Computed values

We ran HSEsol on the (11-20) surface of GaPbIO6 (P312) (7.8 Å film) and found that its calculated lowest direct bandgap is 3.441 eV.
When Be at a substitutional site (Be_{Al}) in aluminium (Al) (I4/mmm) (1/36 substitution) is calculated with LAK, the density of states N(E) averaged over approximately EF ± 0.4 eV is 0.320 states/eV per atom.
When L12 Ni₃Ge is calculated with r²SCAN, the density of states N(E) averaged over approximately EF ± 0.4 eV is 0.656 states/eV per atom.
We ran r²SCAN on bcc elemental iron and found that its density of states N(E) averaged over approximately EF ± 0.4 eV is 0.754 states/eV per atom, its spin polarization P close to the Fermi level is -64.24 % and its largest on-site spin moment is 2.795 Bohr magnetons. In experiments on Fe (Im-3m), the ordered moment is 2.175 μB (α, for Fe, 300 K, spin moment).